Calculated properties

Formula	Symmetry	Case	Method	Result	experiment
InCuTiCl₆	P312	-	LDA	calculated smallest direct gap 0.596 eV	-
chalcopyrite CuGaS2	I-42d	-0.75% uniaxial strain along [100]	PBEsol	calculated smallest direct gap 0.853 eV	unstrained CuGaS2 (I-42d): band gap 2.49 eV
NaNbS2	P-6m2	-	HISS+SOC	calculated smallest direct gap 1.764 eV	-
C19H14F6N2	P-1	at 1 GPa	rVV10	calculated smallest direct gap 1.595 eV	-
zincblende SiSn	-	biaxial ε_∥ = +1.5%, (111) plane	HSE06	calculated smallest direct gap 1.100 eV; hole mass (harmonic mean over directions) 0.123 m_e; energy relative to the unstrained cell 5.572 meV/atom; mean in-plane stress, positive in tension 2.188 GPa	-
NaZnCoH₆	P312	-	HSEsol	calculated smallest direct gap 3.819 eV; hole mass (harmonic mean over directions) 0.679 m_e	-
InGaAl3Sb5	R3m	-	TPSS	calculated smallest direct gap 0.318 eV	-
InGeP	P3m1	-	B1WC	calculated smallest direct gap 0.663 eV; median energy of the optical transitions 4.106 eV	-